[PET-MAD-S 1.6 (machine-learned potential)] CLLC (No. 123), -2% biaxial strain parallel to (001): mean atomic volume = 30 Å³ per atom